Formula & Symmetry & System & Method & Maximum host-atom displacement Δr$_{max}$ [angstrom] \\
\hline
TaAsO$_{5}$ & P4/nmm & Ta$_{\mathrm{i}}^{0}$, 28-atom supercell & PBE & 1.222 \\